Calculations on cobalt tin germanide (Co2Sn3Ge) in Pn-3m with SevenNet-0 (machine-learned potential) yield a shear modulus (Hill average) of 19.64 GPa, a Young's modulus (Hill average) of 55.37 GPa, a highest zone-centre vibration of the computed cell of 185.5 cm⁻¹, an energy of mixing from CoSn2 and CoGe2 in the Fm-3m structure of 30.73 meV/atom, a Poisson's ratio (Hill average) of 0.410 and a longitudinal speed of sound in a polycrystal of 4.019 km/s.

Calculations on AlAgSiO4 in I-4 with PBEsol yield a shear modulus (Hill average) of 31.61 GPa, a Young's modulus (Hill average) of 84.55 GPa, an elastic constant C11 of 128.6 GPa, an elastic constant C12 of 54.22 GPa and an elastic constant C13 of 74.57 GPa.

With PET-OMAD-S (machine-learned potential), we obtain for BaSr2Mg in P4mm a shear modulus (Hill average) of 8.08 GPa, a Young's modulus (Hill average) of 19.90 GPa, an elastic constant C11 of 23.40 GPa, an elastic constant C12 of 5.94 GPa, an elastic constant C13 of 9.96 GPa and an elastic constant C33 of 14.23 GPa.

Calculations on PdIn2 in Fm-3m with PET-OMAD-S (machine-learned potential) yield a shear modulus (Hill average) of 20.22 GPa, a Young's modulus (Hill average) of 56.03 GPa, an elastic constant C11 of 108.3 GPa, an elastic constant C12 of 68.45 GPa, an elastic constant C44 of 20.42 GPa and a highest zone-centre vibration of the computed cell of 171.9 cm⁻¹.